Computed values

rock-salt SrTe (Fm-3m) by r2SCAN meta-GGA => crystal density 4.74 g/cm^3, decomposition energy ΔE$_d$ (compound minus competing phases) -338 meV per atom, cohesive energy (E$_{coh}$) 4.07 eV/atom [experimental value: density = 4.83 g/cm³ (rock-salt), cohesive energy = 660 kJ/mol (heats of formation)]
Sr16BiSc7W8O48 (P-1) by r2SCAN+U => crystal density 6.56 g/cm^3, decomposition energy ΔE$_d$ (compound minus competing phases) 32 meV per atom